Simulation summary

CuAg9 (P4/m, no. 83), (110) face, film 18.0 angstroms in thickness by EAM (force field) → surface energy 1.08 J/m²
TaInBaO5 (C2/c, no. 15), neutral In-on-Ta antisite defect (In_Ta), 32-atom supercell by PBEsol → theoretical widest gap near the Fermi level 2.460 eV, theoretical gap between filled and empty levels 0.000 eV
GaIr2YSi (P4/nmm, no. 129) by r²SCAN+SOC → theoretical band gap 0.00 eV
SnPb2STe2 (P3m1, no. 156), (11-20) face, film 8.8 angstroms in thickness by HSE06 → theoretical smallest direct gap 1.689 eV